DFT results

- gaseous TeMe(NEt2)⁺, doublet, cation of: (diethylamido)(methyl)tellurium: ωB97X-D3(BJ) (remark: the ion is at best metastable) net Hirshfeld charge on the Te atom 0.52 e, Hirshfeld charge of the methyl ligand 0.11 e, stockholder (Hirshfeld) charge of the diethylamido ligand 0.37 e, Hirshfeld ρs(Te) 0.47, Hirshfeld spin population on CH₃ 0.03, net Hirshfeld spin of the N(C2H5)2 fragment 0.50
- gaseous Te(NEt2)(OH), name: (diethylamido)(hydroxo)tellurium: ωB97X-D3(BJ) net Hirshfeld charge on the Te atom 0.26 e, stockholder (Hirshfeld) charge of the diethylamido ligand -0.08 e, Hirshfeld charge on the OH ligand -0.18 e